Computed values

Ag2Cu2O3 [I41/amd] by r²SCAN => G-modulus 19 GPa, elastic modulus (E) 53 GPa
Li₄Ni₂Ga₂Ge [P3m1, #156] by r²SCAN => enthalpy of formation -0.3 eV atom⁻¹
K₂MnPdF₆ [P4/mmm, #123] by r2SCAN+U => calculated minimum direct band gap 1.80 eV
TlY₃F₁₀ [Fm3̄m, #225] by r2SCANh => magnetization M 0.0 μ_B/atom
Ba₃Ca₃InBi₂ [P6̄2m, #189] by GGA-PBE => mass density 5.00 g/cc, energy above the lowest-energy combination of other phases -17 meV per atom, energy of cohesion 2.79 eV atom⁻¹, D(EF) 0.87 per eV per atom
Li₂ScCuAs₂ [P3m1, #156] by HSE => calculated minimum direct band gap 1.08 eV
KCdCrO₃ [P3m1, #156], start: HSE06 by G₀W₀@HSE06 => HSE06+G0W0 band gap 4.03 eV, spin-conserving Eg^dir (G0W0/HSE06) 4.04 eV, splitting between majority- and minority-spin conduction band edges in HSE06-based G0W0 0.13 eV, exchange splitting of the valence band maximum from G0W0 on top of HSE06 0.00 eV
LaCu₂Ga₂ [I4/mmm, #139] by r²SCAN => magnetization M 0.0 μ_B/atom